Computed values

Task: estimate the collision-limit rate theory on PW6B95-D3(BJ)//ωB97X-D3(BJ) result for the metathesis reaction CuI + AlH(CH3)2 → CuH + Al(CH3)2I in the gas phase (remark: not checked against measurements; no saddle was found, and the real rate may be far lower; the pair may be trapped as a complex).
Answer: common logarithm of an upper bound on the second-order rate coefficient in cm³ molecule⁻¹ s⁻¹ at 100 °C in the infinite-pressure limit -10.6, common logarithm of an upper bound on the second-order rate coefficient in cm³ molecule⁻¹ s⁻¹ at 200 °C in the infinite-pressure limit -10.5, common logarithm of an upper bound on the second-order rate coefficient in cm³ molecule⁻¹ s⁻¹ at 300 °C in the infinite-pressure limit -10.4 and common logarithm of an upper bound on the second-order rate coefficient in cm³ molecule⁻¹ s⁻¹ at 400 °C in the infinite-pressure limit -10.3

Q: What does r2SCAN ΔSCF give for the F_{O}-La_{Hf} complex in monoclinic HfO2 (charge 0, on the O site with 3 Hf at 2.04 to 2.14 Å, atom: F with 2 Hf at 2.17 Å, 1 La at 2.46 Å and 6 O at 2.62 to 2.75 Å, part of the defect) (remark: such values missed their lab check, which had only other elements)?
A: The F 1s core-level shift with respect to F_O in the +1 charge state is -0.54 eV, the initial-state contribution to the F 1s core-level shift relative to substitutional F on the O site in charge state +1 is -0.52 eV and the core-hole screening contribution to the F 1s binding-energy shift with respect to substitutional F_O with charge +1 is -0.02 eV.

Task: estimate the ωB97M-V/C-PCM//B3LYP-D4 result for aqueous Si-N bond cleavage of Si(NH2)2-NH in the Si(NH2)2NH(SiH2NH) ring (silicon nitride cluster model) by HF with H3O⁺ (3 more waters included explicitly, 1 mol dm⁻³ etchant with its components already associated, proceeds associatively) (remark: this method missed its lab check; ωB97M-V's Si-N barriers are far below those from measured etch rates).
Answer: largest free energy barrier at 25 °C measured from the reactants or any preceding on- or off-pathway minimum 17.6 kJ mol⁻¹

Q: What does LAK ΔSCF on r2SCAN geometries give for an In atom (with a share of the trapped electrons; neighbours O at 2.09, 2.12, 2.19 and 2.22 Å; nearest metal In at 2.87 Å; 4.29 Å from the defect) at interstitial H (charge -1; as a hydroxyl; nearest metals Zn at 2.5 Å, In at 2.8 Å, In at 3.0 Å, In at 3.1 Å and Zn at 3.2 Å) in non-crystalline In–Ga–Zn oxide with [In]:[Ga]:[Zn] = 2:1:2 (remark: not checked against measurements; a learned potential made the glass; metals trap two of the electrons, and in HSE06 such forms are almost never as stable as charge +1; without the cell's charged background, about 0.2 eV higher per unit of positive charge)?
A: The XPS chemical shift ΔE_b of the In 3d level relative to its mean in the defect-free film is -0.52 eV.

Task: estimate the optB88-vdW//rev-vdW-DF2 result for adsorbed CH3CH2OH on Ru(0001) bearing 1.3 preadsorbed 2,4-dimethylpentadienyl (dmpd) groups per nm² (1.59 nm² cell, dmpd: 2,4-dimethylpentadienyl) (remark: the same calculation in rev-vdW-DF2 missed its lab check on clean surfaces; the clean surface's cell may differ in width).
Answer: E_ads − E_ads(clean surface), positive if weaker 0.13 eV

Q: What does r²SCAN give for the B_{Ga}-Mg_{Ga} complex in GaN (charge 0, C1 symmetry, local vibrational mode: the 2nd highest of 9)?
A: The Δω_harm (¹¹B→¹⁰B at defect B) is 26.9 1/cm and the change in harmonic vibrational frequency upon ¹⁵N labeling of one ¹⁴N located 1.53 Å from the B of the defect is -6.2 1/cm.

Q: What does detailed balance with unit sticking on rev-vdW-DF2 give for Al(CH3)F2 adsorbed on the Pt(111) surface (remark: this method missed its lab check on binding energies; a bond is so stretched that an adsorbate may be little more than its pieces)?
A: The log10 k_des(200 °C) in s⁻¹ is -0.8, the log10 k_des(300 °C) in s⁻¹ is 2.2 and the log10 k_des(400 °C) in s⁻¹ is 4.3.

Task: estimate the rev-vdW-DF2//r2SCAN+rVV10 result for the reaction 1/2 N2(g) → N(surface) on rearranged form of bare C54-TiSi2(001), after adsorbing 15.3 N per nm² (1.57 nm² cell) (remark: not checked against measurements; a rebuilt layer, which a real surface needn't reach).
Answer: avg. reaction energy, zero to current coverage -1.52 eV and coverage-averaged reaction energy, 11.5 nm⁻² → this coverage -1.51 eV

Q: What does PBEsol give for cleavage along a (0001) plane decorated with F interstitials in Co [P6_3/mmc, hexagonal] (Γ_F = 4.78 nm⁻² (1 per 4 primitive 2D cells), cell charge q = 0, cut between atomic planes spaced by 1.98 Å, post-cleavage state with F on the geometry-optimized surface)?
A: The q_Bader(F) is -0.67 e, the shortest fluorine-cobalt distance is 2.034 Å, the height of fluorine relative to the outermost substrate atom is 1.42 Å and the F magnetic moment is 0.12 μ_B.

Q: What does PBEsol give for the band of the antisymmetric Si-O stretch of O bonded to two Si (one mode per cell) at the reacting site after the step O-SiMe3* + Si2Cl6 → O-Si(SiCl3)Cl2* + SiMe3Cl (earlier: SiMe3(NMe2) binds at O-H and loses NMe2 as HNMe2; SiCl3 = trichlorosilyl) on α-cristobalite SiO2(101) surface with 4.9 single silanol groups per nm² (in-plane cell area of 1.6 nm²) (remark: such values missed their lab check in r2SCAN+rVV10; the product may have lower forms)?
A: The band position (harmonic approximation) is 1104 1/cm.

Task: estimate the DD-PBE0 result for an O vacancy with one H inside, in amorphous InSnO (cation ratio In:Sn = 9:1) (remark: a learned potential made the glass; not checked against measurements; in r2SCAN it would probably ionise first at most sites).
Answer: std. dev. over sites of the lowest single-hop barrier, H from metal to hydroxyl, charge +1 0.24 eV and σ(E_a,min) over sites for a single metal-to-metal H hop, q = +1 0.68 eV

Task: estimate the RPBE on r2SCAN geometries result for an Ir_{i} center in W [Pm-3n, cubic] (remark: not checked against measurements).
Answer: Ir defect formation energy (reference: elemental bulk Ir) 6.51 eV

Task: estimate the ωB97X-D3(BJ) result for the abstraction reaction W(CH3)6 + Cl → W(CH2)(CH3)5 + HCl in the gas phase.
Answer: length of the reacting C–H bond in the first reactant 1.10 Å, MBO of the reacting C–H bond in reactant 1 0.94, Hirshfeld charge of W in the first reactant 0.64 e and Hirshfeld charge q(C) at the first reactant's reaction site -0.24 e

Q: What does r²SCAN give for a H_{i} center in Ta4N5 [I4/m, tetragonal] (H at its preferred site, with 1 N in its coordination shell)?
A: The shortest hydrogen-nitrogen distance is 1.03 Å and the shortest distance from H to any N site of the undistorted host lattice is 1.26 Å.

Q: What does optB88-vdW on rev-vdW-DF2 geometries give for an ordered monolayer of the thiol C4H10S (R-SH → RS* + ½ H2, R = butyl) on unfunctionalized RuAl(110) (areal density 3.99 nm⁻², 1-molecule supercell) (remark: this kind of calculation missed its lab check; r2SCAN+rVV10's magnetism here may be an artefact; such changes were mostly too negative; noisy by about 0.05 eV)?
A: The WF shift vs. uncoated substrate is -1.20 eV.

Q: What does r2SCAN+rVV10 give for the reaction Zn-O + H2 → Zn-H + H-O of one molecule with one Zn-O bond in amorphous ZnSnO3 (at one 1.88 Å bond picked for a low product, with the attacked Zn bonded to 4 O, and the leaving O to 3 Zn at angles of 97° and 101° to the bond) (remark: this method missed its lab check on reaction energies; a learned potential made the glass; other bonds change too; the search is unsure in glasses with a metal; reducing the cations instead may be far more favourable; the molecule falls apart with no barrier)?
A: The ΔG_r (T = 25 °C, p_i = 1 bar for every gas) is 0.75 eV, the ΔG_r (T = 400 °C, p_i = 1 bar for every gas) is 1.24 eV and the ΔG_r (T = 900 °C, p_i = 1 bar for every gas) is 1.90 eV.

Task: estimate the PBEsol on HSE06 geometries result for Zn on Al's site next to a vacancy of N in wurtzite AlN [P63mc] (charge +1, spin 1/2, about Cs symmetry, nucleus: Al with 4 N at 1.88 to 1.91 Å, 2.99 Å from the atom with the most spin, mean of 2 alike).
Answer: e²qQ/h of ²⁷Al -2.78 MHz and N↑ − N↓ in the atom's Voronoi cell 0.003 electrons

Q: What does transition-state theory on RPBE with PBEsol's prefactor give for one In adatom at the triangular-microfaceted B step of the Rh(111) surface (remark: the same calculation in r2SCAN+rVV10 missed its lab check on barriers)?
A: The single-path rate of adatom descent at the step via the hopping mechanism at 25 °C is 2e+07 s⁻¹, the single-path rate of adatom descent at the step via the hopping mechanism at 100 °C is 1.8e+08 s⁻¹, the single-path rate of adatom descent at the step via the hopping mechanism at 250 °C is 2.2e+09 s⁻¹ and the single-path rate of adatom descent at the step via the hopping mechanism at 400 °C is 8.8e+09 s⁻¹.

Task: estimate the r2SCAN ΔSCF on r2SCAN+rVV10 geometries result for a Zr atom (in Cl3Zr; bonded to 3 Cl, and to 2 O of the surface) of the adsorbed product of the step O-H* + ZrCl4 → O-ZrCl3* + HCl on hydroxylated anatase TiO2(001) slab with 4.7 terminally bound OH per nm² of surface (adsorbed at a surface density of 0.78 × 10¹⁴ per cm²) (remark: its lab check passed, but had no case like this; the real surface's full reconstruction is left out; its calibration, in a metal, may not carry over; the product may have lower forms; less sure for a transition metal in a compound).
Answer: binding energy E_b of the zirconium 3d5/2 level with respect to the vacuum level of the surface without adsorbates (calibrated to one measured line) 187.66 eV

Task: estimate the r2SCAN+rVV10 result for a shorted FeCAP made of (001)-oriented Pca21 Hf0.5Zr0.5O2 and W(110) electrodes (single-domain ordered alloy film of 8 cation planes at a biaxial strain of -1%, atomically sharp contacts to bcc tungsten strained to match it, polarization with respect to the cubic fluorite phase) (remark: not checked against measurements).
Answer: out-of-plane electric field in the film (negative when opposite to the polarization) 2.3 MV/cm

Task: estimate the r²SCAN result for a Ga atom (bonded to 4 O; 2.39 Å from the defect) at interstitial H (charge +1; as a hydroxyl; nearest metals Ga at 2.4 Å, Ga at 2.5 Å, Ga at 2.6 Å, Ga at 2.8 Å and Ga at 3.1 Å) in amorphous In-Ga-O with In:Ga = 1:5 (remark: such values missed their lab check; a learned potential made the glass; includes a lasting rearrangement of the glass).
Answer: C_Q(⁷¹Ga) -17.4 MHz and asymmetry parameter η of the electric field gradient tensor 0.62

Q: What does r²SCAN give for Ti2N [P4_2/mnm, tetragonal] (anti-rutile-type structure, in tension along [100], other stresses relaxed)?
A: The deformation energy ΔE at 1% strain in tension is 0.6 meV atom⁻¹, the deformation energy ΔE at 2.5% strain in tension is 3.9 meV atom⁻¹, the deformation energy ΔE at 5% strain in tension is 16.2 meV atom⁻¹, the deformation energy ΔE at 7.5% strain in tension is 37.1 meV atom⁻¹, the deformation energy ΔE at 10% strain in tension is 66.0 meV atom⁻¹ and the deformation energy ΔE at 12.5% strain in tension is 101.7 meV atom⁻¹.

Task: estimate the LAK on r2SCAN geometries result for an O atom (bonded to 2 Ga and 1 Zn at 1.82 to 2.04 Å) in amorphous Ga-Zn oxide (Ga:Zn = 2:1) (defect-free, quenched sample 6) (remark: such values missed their lab check; a learned potential made the glass).
Answer: nuclear quadrupole coupling constant C_Q of ¹⁷O 4.79 MHz

Q: What does ωB97M-V/C-PCM//B3LYP-D4 give for the aqueous cleavage of the Zr-O bond of Zr(OH)3-OZr(OH)3 (a cluster model of ZrO2) by H3PO4 (3 further explicit waters, etchant at 1 mol/L, a path on which the metal first binds the new group) (remark: this method missed its lab check; includes the metal's uptake of water; the metal may hold too few waters; forms with a further bridge, which can be much lower, were left out)?
A: The Gibbs free energy of the second transition state (H transfer) relative to the separated reactants at 25 °C is -138.7 kJ mol⁻¹, the second-intermediate free energy referenced to the free reactants (bond not yet broken, entering group other than water bonded to the metal, 25 °C) is -155.7 kJ mol⁻¹ and the Gibbs free energy of TS3 (Zr-O bond cleavage) relative to the separated reactants at 25 °C is -115.3 kJ mol⁻¹.

Q: What does r2SCAN ΔSCF on r2SCAN+rVV10 geometries give for an O atom (bonded to C and Hf) of intact adsorbed Hf(OtBu)4 on adsorbate-free Mo(110) (adsorbed at a surface density of 0.65 × 10¹⁴ per cm²) (remark: its lab check passed, but had no case like this)?
A: The O 1s BE (vs. E_F, one-point calibration to experiment) is 531.10 eV.

Q: What does r2SCAN+rVV10 give for the etch step (*Ge)SiF3 + HF(g) + H2O(g) → *GeH + H2O(g) + SiF4(g) (HF breaking the last Si-Ge back bond, with H2O as the proton's relay) on Ge(111), with one H on each top Ge atom (1.25 nm² cell)?
A: The ΔE_ZPE (coadsorption of both molecules, before reaction) is 0.17 eV.

Task: estimate the r2SCAN+rVV10 result for W(NtBu)2(NMe2)2 adsorbed on bare β-Si3N4(0001) (non-dissociative adsorption, θ = 0.67 nm⁻²) (remark: partly dissociated, with a bond stretched by over 18%; the surface is metastable, as it has a lower form).
Answer: net QTAIM charge of the adsorbate -0.47 e and vacuum energy level shift on adsorption -1.71 eV

Q: What does RPBE//rev-vdW-DF2 give for Co(CH2CHCH2)(CO)3 adsorbed on a silicon-terminated CoSi2(111) slab precovered with 8.1 chlorine atoms per nm² (in-plane cell area 1.49 nm²) (remark: the same calculation in rev-vdW-DF2 missed its lab check on clean surfaces; the surface itself rearranges)?
A: The surface binding energy of the adsorbate, E_b (negative if bound) is 0.15 eV and the E_ads − E_ads(clean surface), positive if weaker is -0.14 eV.

Q: What does RPBE give for a near-interface Ga dangling bond with three N back-bonds at Al2O3/Al0.25Ga0.75N(0001) (0.9 Å into the Al0.25Ga0.75N from interface 1, the Ga face, (0001), of Al0.25Ga0.75N against Al2O3, total charge 0, reaction: among the atoms of Ga-F + H2O, a step that breaks Ga-F, O-Al, Al-F and O-H and forms O-H, Al-O and Al-F) (remark: one path at one site in one model; the reactants have a lower arrangement; not checked against measurements)?
A: The total-energy change from initial to final state is -0.14 eV.

Task: estimate the ωB97M-V/SMD//B3LYP-D4 result for the wet-etch step in which HF in water breaks the Si-Ge bond of the SiGe cluster model SiH2(GeH3)-GeH3 (A-type (associative) path, +1 explicit H2O, 1 M etchant) (remark: this method missed its lab check; no saddle was found, so a constrained structure stands in for it; in ωB97M-V/SMD it lies below a neighboring minimum, so is no barrier from that side).
Answer: activation free energy ΔG‡ from the isolated reactants to TS1 at 25 °C (H transfer with formation of the Si-F bond) 128.0 kJ mol⁻¹

Q: What does r²SCAN give for an O atom (bonded to 2 In and 2 Zn; 3.96 Å from the defect) at two interstitial H from a split H2 (charge 0; as one H on metal and a hydroxyl; the metals nearest to either H are Zn at 1.6 Å, Ga at 2.4 Å, Zn at 2.5 Å, Ga at 2.6 Å and Zn at 2.7 Å) in amorphous InGaZnO4 with a low mass density of 5.53 g cm⁻³ (remark: not checked against measurements; a learned potential made the glass; with the core hole its sign may differ)?
A: The initial-state ΔBE(O 1s) vs. the O mean in the defect-free film is -0.07 eV and the initial-state contribution to the O 1s binding energy shift, referenced to the same atom with no defect present is 0.12 eV.

Q: What does transition-state theory on r2SCAN+rVV10 give for isolated Ta(ads) on biaxially strained Cu(110) (ε = −3%, compressive) (remark: not checked against measurements; the adatom is metastable, as it's lower once it enters or rearranges the surface; the adatom is partly embedded, or the surface buckles under it; the prefactor is assumed, and may be tenfold off)?
A: The adatom-surface atom exchange rate per path at 25 °C is 6.3e+09 s⁻¹, the adatom-surface atom exchange rate per path at 100 °C is 2.4e+10 s⁻¹ and the adatom-surface atom exchange rate per path at 250 °C is 1.1e+11 s⁻¹.